Relaxed structures from a DFT study of CHCHNCH adsorbed on Al-terminated NiAl(100)

They can include metastable forms and reference structures, such as a clean host or a free molecule. Learned potentials proposed many of the starting structures, and made any amorphous part.

A slab (Al48C3H3NNi36), relaxed in rev-vdW-DF2 with the first 48 atoms held:
91
Lattice="10.3862 0 0 -3.9947 9.5872 0 0 0 25" pbc="T T F"
Al 1.997 0.4 6
Al 5.992 1.198 6
Al -0.399 1.997 6
Al 3.595 2.796 6
Al 7.59 3.595 6
Al 1.198 4.394 6
Al 5.193 5.193 6
Al -1.198 5.992 6
Al 2.796 6.791 6
Al 6.791 7.59 6
Al 0.399 8.389 6
Al 4.394 9.188 6
Ni 0 0 7.44
Ni 3.995 0.799 7.44
Ni 7.989 1.598 7.44
Ni 1.598 2.397 7.44
Ni 5.593 3.196 7.44
Ni -0.799 3.995 7.44
Ni 3.196 4.794 7.44
Ni 7.19 5.593 7.44
Ni 0.799 6.392 7.44
Ni 4.794 7.19 7.44
Ni -1.598 7.989 7.44
Ni 2.397 8.788 7.44
Al 1.997 0.4 8.881
Al 5.992 1.198 8.881
Al -0.399 1.997 8.881
Al 3.595 2.796 8.881
Al 7.59 3.595 8.881
Al 1.198 4.394 8.881
Al 5.193 5.193 8.881
Al -1.198 5.992 8.881
Al 2.796 6.791 8.881
Al 6.791 7.59 8.881
Al 0.399 8.389 8.881
Al 4.394 9.188 8.881
Ni 0 0 10.321
Ni 3.995 0.799 10.321
Ni 7.989 1.598 10.321
Ni 1.598 2.397 10.321
Ni 5.593 3.196 10.321
Ni -0.799 3.995 10.321
Ni 3.196 4.794 10.321
Ni 7.19 5.593 10.321
Ni 0.799 6.392 10.321
Ni 4.794 7.19 10.321
Ni -1.598 7.989 10.321
Ni 2.397 8.788 10.321
Al -0.381 2.032 11.702
Al 4.364 9.157 11.711
Al 2.077 0.406 11.786
Al 5.925 1.191 11.792
Al 3.601 2.784 11.802
Al 7.569 3.66 11.783
Al 1.181 4.383 11.778
Al 5.206 5.189 11.802
Al -1.207 5.992 11.817
Al 2.802 6.814 11.779
Al 6.817 7.514 11.78
Al 0.396 8.402 11.817
Ni -3.964 9.56 12.93
Ni 7.965 1.62 12.999
Ni 3.164 4.813 13.187
Ni 0.83 6.377 13.229
Ni 1.634 2.345 13.29
Ni 5.603 3.179 13.272
Ni -0.87 4.001 13.343
Ni 4.869 7.175 13.293
Ni -1.634 8.014 13.29
Ni 2.343 8.866 13.356
Ni 4 0.813 13.528
Ni 7.185 5.596 13.502
Al -0.428 1.904 14.398
Al 4.439 9.23 14.408
Al 1.188 4.361 14.61
Al 2.826 6.812 14.598
Al 3.591 2.876 14.684
Al 7.593 3.471 14.711
Al 5.126 5.169 14.676
Al -1.152 6.027 14.684
Al 0.371 8.328 14.688
Al 1.854 0.389 14.752
Al 6.126 1.245 14.779
Al 6.763 7.723 14.758
N 9.382 0.536 15.855
C -3.697 9.39 16.087
C 7.403 1.949 16.304
C 8.639 1.344 16.687
H 6.939 2.446 17.17
H -3.493 9.296 17.167
H 9.063 1.533 17.685

A slab (Al48C3H3NNi36), relaxed in rev-vdW-DF2 with the first 48 atoms held:
91
Lattice="10.3862 0 0 -3.9947 9.5872 0 0 0 25" pbc="T T F"
Al 1.997 0.4 6
Al 5.992 1.198 6
Al -0.399 1.997 6
Al 3.595 2.796 6
Al 7.59 3.595 6
Al 1.198 4.394 6
Al 5.193 5.193 6
Al -1.198 5.992 6
Al 2.796 6.791 6
Al 6.791 7.59 6
Al 0.399 8.389 6
Al 4.394 9.188 6
Ni 0 0 7.44
Ni 3.995 0.799 7.44
Ni 7.989 1.598 7.44
Ni 1.598 2.397 7.44
Ni 5.593 3.196 7.44
Ni -0.799 3.995 7.44
Ni 3.196 4.794 7.44
Ni 7.19 5.593 7.44
Ni 0.799 6.392 7.44
Ni 4.794 7.19 7.44
Ni -1.598 7.989 7.44
Ni 2.397 8.788 7.44
Al 1.997 0.4 8.881
Al 5.992 1.198 8.881
Al -0.399 1.997 8.881
Al 3.595 2.796 8.881
Al 7.59 3.595 8.881
Al 1.198 4.394 8.881
Al 5.193 5.193 8.881
Al -1.198 5.992 8.881
Al 2.796 6.791 8.881
Al 6.791 7.59 8.881
Al 0.399 8.389 8.881
Al 4.394 9.188 8.881
Ni 0 0 10.321
Ni 3.995 0.799 10.321
Ni 7.989 1.598 10.321
Ni 1.598 2.397 10.321
Ni 5.593 3.196 10.321
Ni -0.799 3.995 10.321
Ni 3.196 4.794 10.321
Ni 7.19 5.593 10.321
Ni 0.799 6.392 10.321
Ni 4.794 7.19 10.321
Ni -1.598 7.989 10.321
Ni 2.397 8.788 10.321
Al 3.567 2.782 11.731
Al 5.197 5.217 11.728
Al 2.036 0.406 11.762
Al 6.008 1.133 11.792
Al -0.396 2.011 11.776
Al 7.615 3.602 11.769
Al 1.143 4.399 11.778
Al -1.193 5.983 11.8
Al 2.771 6.832 11.793
Al 6.801 7.568 11.763
Al 0.427 8.4 11.815
Al 4.383 9.188 11.786
Ni 5.59 3.178 12.979
Ni 0.069 0.004 13.149
Ni 3.169 4.801 13.1
Ni 7.977 1.598 13.229
Ni 4.776 7.2 13.203
Ni -1.592 7.992 13.201
Ni 4.041 0.896 13.319
Ni 1.599 2.386 13.291
Ni -0.876 3.967 13.339
Ni 7.14 5.53 13.356
Ni 0.827 6.435 13.366
Ni 2.456 8.722 13.533
Al 2.023 0.386 14.61
Al -0.408 1.952 14.625
Al 3.614 2.909 14.589
Al 1.163 4.371 14.585
Al 5.132 5.192 14.556
Al -1.224 6.011 14.631
Al 6.796 7.61 14.585
Al 4.513 9.215 14.641
Al 6.01 1.247 14.732
Al 7.496 3.536 14.745
Al 0.35 8.435 14.663
Al 2.865 6.609 14.783
N 4.803 3.633 15.939
C 6.065 2.807 16.062
C 3.939 5.911 16.387
C 4.65 4.771 16.749
H 6.301 2.617 17.122
H 4.122 6.716 17.114
H 5.283 4.772 17.648

A slab (Al48C3H3NNi36), relaxed in rev-vdW-DF2 with the first 48 atoms held:
91
Lattice="10.3862 0 0 -3.9947 9.5872 0 0 0 25" pbc="T T F"
Al 1.997 0.4 6
Al 5.992 1.198 6
Al -0.399 1.997 6
Al 3.595 2.796 6
Al 7.59 3.595 6
Al 1.198 4.394 6
Al 5.193 5.193 6
Al -1.198 5.992 6
Al 2.796 6.791 6
Al 6.791 7.59 6
Al 0.399 8.389 6
Al 4.394 9.188 6
Ni 0 0 7.44
Ni 3.995 0.799 7.44
Ni 7.989 1.598 7.44
Ni 1.598 2.397 7.44
Ni 5.593 3.196 7.44
Ni -0.799 3.995 7.44
Ni 3.196 4.794 7.44
Ni 7.19 5.593 7.44
Ni 0.799 6.392 7.44
Ni 4.794 7.19 7.44
Ni -1.598 7.989 7.44
Ni 2.397 8.788 7.44
Al 1.997 0.4 8.881
Al 5.992 1.198 8.881
Al -0.399 1.997 8.881
Al 3.595 2.796 8.881
Al 7.59 3.595 8.881
Al 1.198 4.394 8.881
Al 5.193 5.193 8.881
Al -1.198 5.992 8.881
Al 2.796 6.791 8.881
Al 6.791 7.59 8.881
Al 0.399 8.389 8.881
Al 4.394 9.188 8.881
Ni 0 0 10.321
Ni 3.995 0.799 10.321
Ni 7.989 1.598 10.321
Ni 1.598 2.397 10.321
Ni 5.593 3.196 10.321
Ni -0.799 3.995 10.321
Ni 3.196 4.794 10.321
Ni 7.19 5.593 10.321
Ni 0.799 6.392 10.321
Ni 4.794 7.19 10.321
Ni -1.598 7.989 10.321
Ni 2.397 8.788 10.321
Al 1.96 0.429 11.692
Al 0.45 8.365 11.702
Al 6.039 1.205 11.766
Al -0.43 2.015 11.831
Al 3.582 2.841 11.757
Al 7.592 3.596 11.809
Al 1.202 4.384 11.817
Al 5.193 5.199 11.806
Al -1.182 5.93 11.753
Al 2.822 6.781 11.828
Al 6.734 7.584 11.752
Al 4.386 9.197 11.82
Ni -1.6 7.964 12.924
Ni 3.996 0.807 12.988
Ni 5.558 3.145 13.242
Ni 7.235 5.672 13.237
Ni 1.622 2.395 13.331
Ni 0.755 6.37 13.278
Ni 2.407 8.842 13.344
Ni -3.979 9.549 13.264
Ni 7.894 1.647 13.423
Ni -0.841 4.033 13.399
Ni 3.254 4.744 13.377
Ni 4.851 7.189 13.396
Al 2.067 0.318 14.401
Al 0.341 8.408 14.413
Al -0.396 1.973 14.649
Al 2.777 6.788 14.636
Al 3.621 2.657 14.688
Al 7.512 3.679 14.673
Al 1.206 4.402 14.674
Al 5.275 5.164 14.66
Al -1.22 6.133 14.735
Al 6.944 7.641 14.727
Al 4.418 9.208 14.677
Al 5.825 1.173 14.752
N -0.881 8.867 15.863
C -1.796 7.687 16.083
C 4.395 1.346 16.297
C 3.5 0.305 16.694
H 4.644 1.983 17.159
H -1.954 7.511 17.16
H 3.057 0.31 17.702

A slab (Al48C3H3NNi36), relaxed in rev-vdW-DF2 with the first 48 atoms held:
91
Lattice="10.3862 0 0 -3.9947 9.5872 0 0 0 25" pbc="T T F"
Al 1.997 0.4 6
Al 5.992 1.198 6
Al -0.399 1.997 6
Al 3.595 2.796 6
Al 7.59 3.595 6
Al 1.198 4.394 6
Al 5.193 5.193 6
Al -1.198 5.992 6
Al 2.796 6.791 6
Al 6.791 7.59 6
Al 0.399 8.389 6
Al 4.394 9.188 6
Ni 0 0 7.44
Ni 3.995 0.799 7.44
Ni 7.989 1.598 7.44
Ni 1.598 2.397 7.44
Ni 5.593 3.196 7.44
Ni -0.799 3.995 7.44
Ni 3.196 4.794 7.44
Ni 7.19 5.593 7.44
Ni 0.799 6.392 7.44
Ni 4.794 7.19 7.44
Ni -1.598 7.989 7.44
Ni 2.397 8.788 7.44
Al 1.997 0.4 8.881
Al 5.992 1.198 8.881
Al -0.399 1.997 8.881
Al 3.595 2.796 8.881
Al 7.59 3.595 8.881
Al 1.198 4.394 8.881
Al 5.193 5.193 8.881
Al -1.198 5.992 8.881
Al 2.796 6.791 8.881
Al 6.791 7.59 8.881
Al 0.399 8.389 8.881
Al 4.394 9.188 8.881
Ni 0 0 10.321
Ni 3.995 0.799 10.321
Ni 7.989 1.598 10.321
Ni 1.598 2.397 10.321
Ni 5.593 3.196 10.321
Ni -0.799 3.995 10.321
Ni 3.196 4.794 10.321
Ni 7.19 5.593 10.321
Ni 0.799 6.392 10.321
Ni 4.794 7.19 10.321
Ni -1.598 7.989 10.321
Ni 2.397 8.788 10.321
Al -0.405 1.96 11.712
Al 1.24 4.417 11.742
Al 2.014 0.359 11.793
Al 5.959 1.214 11.789
Al 3.647 2.798 11.79
Al 7.571 3.606 11.773
Al 5.193 5.183 11.786
Al -1.211 6.031 11.794
Al 2.768 6.786 11.763
Al 6.803 7.584 11.787
Al 0.376 8.381 11.804
Al 4.393 9.205 11.757
Ni -0.742 3.966 13.012
Ni 1.611 2.396 13.085
Ni 7.211 5.59 13.245
Ni 4.738 7.207 13.164
Ni 2.398 8.799 13.19
Ni 3.929 0.755 13.336
Ni 7.929 1.649 13.255
Ni 3.21 4.799 13.306
Ni 0.743 6.354 13.294
Ni -3.941 9.563 13.259
Ni 5.686 3.255 13.396
Ni -1.627 7.985 13.477
Al -0.448 1.967 14.442
Al 5.979 1.182 14.627
Al 3.589 2.796 14.597
Al 1.181 4.369 14.634
Al 5.208 5.258 14.645
Al 2.773 6.822 14.596
Al 6.693 7.56 14.642
Al 4.386 9.197 14.566
Al 7.762 3.644 14.744
Al 0.448 8.36 14.662
Al 1.937 0.454 14.825
Al -1.206 5.926 14.758
N 0.31 2.392 16.128
C -1.304 4.405 16.146
C 1.381 1.652 16.404
C 0.104 3.818 16.375
H -1.804 4.657 17.099
H 2.013 1.995 17.246
H 0.575 4.145 17.318
